Crystal & Space group & System & Theory & Remark & Result \\
\hline
PdF3 & R-3c & - & LAK & - & density of states within about 0.2 eV of the Fermi energy 0.538 states/eV per atom \\
Ni7Hf & P-6m2 & - & LDA (VWN) & - & density of states within about 0.2 eV of the Fermi energy 1.782 states/eV per atom; electron spin polarization in an energy window around EF -20.18 %; highest spin magnetic moment among all atomic sites 0.176 μB \\
Y2Pt4ZnGa3 & P-4m2 & -3.6% uniaxial strain along [110], other dimensions held & DFT (LDA) & - & density of states within about 0.2 eV of the Fermi energy 0.427 states/eV per atom \\
Al4CuMo5 & P4/mmm & on the lattice of Ti5CuAl4 & DFT-r2SCAN & - & density of states within about 0.2 eV of the Fermi energy 0.718 states/eV per atom \\
CuLi2Sr & Cmcm & - & DFT-r2SCAN & doubtful & density of states within about 0.2 eV of the Fermi energy 0.427 states/eV per atom \\
USbBi & P4/nmm & +3.6% biaxial strain in the (100) plane & HLE17 & - & density of states within about 0.2 eV of the Fermi energy 1.102 states/eV per atom; electron spin polarization in an energy window around EF 14.78 %; highest spin magnetic moment among all atomic sites 2.996 μB \\
CaGe2P2 & R-3m & - & DFT-PBEsol & - & density of states within about 0.2 eV of the Fermi energy 0.089 states/eV per atom \\
V5Nb & P-3m1 & +2% uniaxial strain along [0001], other dimensions held & WC & - & density of states within about 0.2 eV of the Fermi energy 1.728 states/eV per atom \\
Ni3Pt2B2 & C2/m & - & DFT-PBEsol & - & density of states within about 0.2 eV of the Fermi energy 0.491 states/eV per atom \\
In4Au2Pd & R-3m & - & DFT-HSE06 & - & density of states within about 0.2 eV of the Fermi energy 0.364 states/eV per atom \\
FeCr2N & P6_3/mmc & - & DFT (LDA) & - & density of states within about 0.2 eV of the Fermi energy 0.928 states/eV per atom; isotropic shear modulus μ (Hill approximation) 146.2 GPa; polycrystalline Young's modulus (Hill) 381.0 GPa; C11 526.2 GPa; C12 171.4 GPa; C13 229.1 GPa \\
Au3Cu7 & C2/m & -1.2% uniaxial strain along [100] & HISS & - & density of states within about 0.2 eV of the Fermi energy 0.205 states/eV per atom \\
FeMn3Y2Si4 & P-4m2 & +4.5% shear strain between [001] and [110] & DFT (LDA) & - & density of states within about 0.2 eV of the Fermi energy 0.533 states/eV per atom; electron spin polarization in an energy window around EF -9.20 %; highest spin magnetic moment among all atomic sites 1.768 μB \\
CoCu5Pd3 & Imm2 & - & DFT (LDA) & - & density of states within about 0.2 eV of the Fermi energy 0.963 states/eV per atom; electron spin polarization in an energy window around EF -66.42 %; highest spin magnetic moment among all atomic sites 1.720 μB \\
CrV3P4 & Pm & on the lattice of CrMn3P4 & DFT-PBEsol & - & density of states within about 0.2 eV of the Fermi energy 0.545 states/eV per atom \\
Co3Pt4Cu & P4/mmm & - & HSE03 & - & density of states within about 0.2 eV of the Fermi energy 0.413 states/eV per atom; electron spin polarization in an energy window around EF -40.52 %; highest spin magnetic moment among all atomic sites 2.470 μB \\
Ca4AgTiN2 & Amm2 & on the lattice of Ca4AgSnN2 & SOGGA & - & density of states within about 0.2 eV of the Fermi energy 0.524 states/eV per atom; electron spin polarization in an energy window around EF 38.15 %; highest spin magnetic moment among all atomic sites 1.662 μB \\
Ni2In3 & P-3m1 & - & SCAN & - & density of states within about 0.2 eV of the Fermi energy 0.307 states/eV per atom \\
NiAl4 & I4/m & - & DFT-PBEsol & - & density of states within about 0.2 eV of the Fermi energy 0.415 states/eV per atom \\
Nb2Ir3 & I4/mmm & - & DFT-r2SCAN & - & density of states within about 0.2 eV of the Fermi energy 0.823 states/eV per atom \\
CdSnBi2 & Fm-3m & at 1.5 GPa & HSEsol & - & density of states within about 0.2 eV of the Fermi energy 0.501 states/eV per atom; average electron speed at the Fermi level 9.805 10⁵ m/s \\
MoVB2 & Amm2 & - & DFT-PBEsol & - & density of states within about 0.2 eV of the Fermi energy 0.454 states/eV per atom; average electron speed at the Fermi level 4.519 10⁵ m/s \\
Ir2MgGe2 & Pmmn & - & DFT-HSE06 & - & density of states within about 0.2 eV of the Fermi energy 0.241 states/eV per atom \\
Pt3Se4 & R-3m & - & rev-vdW-DF2 & - & density of states within about 0.2 eV of the Fermi energy 0.342 states/eV per atom \\
Ga4NAs2P & R3m & at 5 GPa & DFT-PBEsol & - & density of states within about 0.2 eV of the Fermi energy 0.067 states/eV per atom \\
MnSn2 & P4/mmm & - & DFT-PBEsol & not the ground state & density of states within about 0.2 eV of the Fermi energy 0.696 states/eV per atom; average electron speed at the Fermi level 5.086 10⁵ m/s; electron spin polarization in an energy window around EF -8.91 %; isotropic shear modulus μ (Hill approximation) 24.76 GPa; polycrystalline Young's modulus (Hill) 65.41 GPa; C11 104.8 GPa \\
Mo5W4Al & P4/mmm & - & rMS-RPBEl & - & density of states within about 0.2 eV of the Fermi energy 0.682 states/eV per atom \\
TiTa5Ge3 & R3 & -0.8% biaxial strain in the (0001) plane & DFT-r2SCAN & - & density of states within about 0.2 eV of the Fermi energy 0.416 states/eV per atom; strain energy Es 1.092 meV/atom; average in-plane stress (σxx + σyy)/2 (tensile > 0) -1.326 GPa \\
HfN & P63/mmc & - & DFT-PBEsol & doubtful: the k-mesh, or the interpolation on it, may be too coarse & density of states within about 0.2 eV of the Fermi energy 0.256 states/eV per atom; average electron speed at the Fermi level 5.355 10⁵ m/s \\
Ga4Mn2Sc & I4/mmm & - & DFT-r2SCAN & - & density of states within about 0.2 eV of the Fermi energy 0.562 states/eV per atom; electron spin polarization in an energy window around EF -14.58 %; isotropic shear modulus μ (Hill approximation) 56.04 GPa; polycrystalline Young's modulus (Hill) 134.3 GPa; C11 170.7 GPa; C12 54.13 GPa \\
NiPtHf2Si4 & Pm & +1.5% biaxial strain in the (001) plane & AM05 & - & density of states within about 0.2 eV of the Fermi energy 0.312 states/eV per atom; strain energy Es 4.780 meV/atom; average in-plane stress (σxx + σyy)/2 (tensile > 0) 3.454 GPa \\
FeNaP & P4/nmm & at 1.5 GPa & DFT (LDA) & - & density of states within about 0.2 eV of the Fermi energy 0.407 states/eV per atom \\